DFT results

At the RPBE + transition-state theory with r2SCAN vibrations level, a native Ru interstitial (Ru<sub>i</sub>) in Ru<sub>2</sub>Si (Pnma) (remark: the same calculation in r2SCAN missed its lab check on diffusion in compounds; its lowest form is Ru on Si's site plus Si interstitial) shows a log10 of the defect's own diffusion coefficient in cm²/s at 300 °C (along b) of -10.7.
According to r2SCAN + transition-state theory with r2SCAN vibrations, interstitial Si in RhSi (Pnma) (remark: this method missed its lab check on diffusion in compounds; a lower path may exist) has a log10 of the defect's own diffusion coefficient in cm²/s at 300 °C (along a) of -15.0.